DFT results

- CH4N8O4 in No. 7: r²SCAN+rVV10 electron mass (at 9° from the normal to the bc plane) 2.3 m_e, electron mass (at 9° from c) 16 m_e
- NiGeO3 in No. 51: r²SCAN+U electron mass (along b) 0.31 m_e, electron mass (along a) 0.36 m_e, electron mass (along c) 0.37 m_e
- Li5ReN4 in No. 59: r2SCAN electron mass (along b) 1.4 m_e, electron mass (along a) 1.9 m_e, electron mass (along c) 3.4 m_e
- C8H8F6N2O4S2 in No. 9: r²SCAN+rVV10 electron mass (along c) 1.9 m_e
- Ba2Cu2NpS5 in No. 12: r2SCAN electron mass (along b) 3.4 m_e, electron mass (at 18° from the normal to the ab plane) 11 m_e
- C7H12O6 in P21: r²SCAN+rVV10 electron mass (at 12° from c) 6.3 m_e, electron mass (along b) 8.5 m_e, electron mass (at 12° from the normal to the bc plane) 12 m_e
- Tl2TeBr2Cl4 in No. 87: r²SCAN+rVV10 electron mass (in the ab plane) 1.1 m_e, electron mass (along c) 0.51 m_e
- TlScSnCl6 in No. 149: r²SCAN+rVV10 electron mass (in the ab plane) 12 m_e, electron mass (along c) 4.1 m_e
- LiCo2P3O10 in No. 11: r²SCAN+U electron mass (along b) 16 m_e
- BaNd2ZnO5 in No. 140: r2SCAN electron mass (in the ab plane) 0.59 m_e, electron mass (along c) 1.8 m_e
- CsMgMoCl6 in No. 149: r²SCAN+U+rVV10 electron mass (in the ab plane) 9.9 m_e, electron mass (along c) 8.5 m_e
- C14H12Cl2O2 in P-1: r²SCAN+rVV10 electron mass (along a) 2.7 m_e, electron mass (at 3° from the normal to the ab plane) 36 m_e